Simulation summary

- SnGeO4 in Cmmm, (010) surface, 9.8 Å film: r2SCAN (remark: doubtful: it includes the strain energy of another functional's geometry) surface formation energy 1.4 J/m^2
- InGaN₂ in P-4m2, point defect Ge_{Ga}, -2% (001) epitaxial strain, dopant fraction 1/8: PBEsol (remark: doubtful: it includes the strain energy of another functional's geometry) substitution energy 0.8 eV
- InGaSe₂ in R3m, ultrathin sheet, 1 ML: r2SCAN (remark: doubtful) electron affinity χ 4.4 eV
- ferroelectric LiTaO3 in R3c, W substituting for Ta, 1 in 8: PBEsol (remark: doubtful: it includes the strain energy of another functional's geometry) substitution energy 3.3 eV
- B2 TiOs(110) surface, d_slab = 10.8 Å: PET-OMAD-S (machine-learned potential) surface formation energy 2.9 J/m^2
- LaLuO₃ in P2₁/m: r2SCAN enthalpy of formation -3.8 eV/atom
- wurtzite AlN in P63mc, (11-20) surface, 6.3 Å film: PBE valence band maximum below the vacuum level 5.8 eV [lab value: AlN (P63mc): ionisation energy 9.5 eV (air-exposed epitaxial film, unchanged after sputter and anneal, synchrotron ARUPS)]
- PdNiGe₂(100) surface in Pmn2₁, d_slab = 3.5 Å: PBEsol WF 4.9 eV
- TiNbSi₄ in Amm2, point defect Vac_{Ti}×, supercell size: 30 atoms: rev-vdW-DF2 density of electronic states g(E) within roughly 0.4 eV on either side of the Fermi level 0.315 states/eV per atom
- TaW, slab cut parallel to the (010) plane, ~9 Å thick ({110} of the parent cubic lattice): rSCAN density of electronic states g(E) within roughly 0.2 eV on either side of the Fermi level 0.768 states/eV per atom
- Li₄NH(110) surface in I4₁/a, d_slab = 3.4 Å: LAK electron affinity χ 1.6 eV
- NiAs-type CrTe in P63/mmc, (11-20) surface, 4.0 Å film: r2SCAN (remark: doubtful) density of electronic states g(E) within roughly 0.4 eV on either side of the Fermi level 0.588 states/eV per atom, spin polarization near EF 99.89 %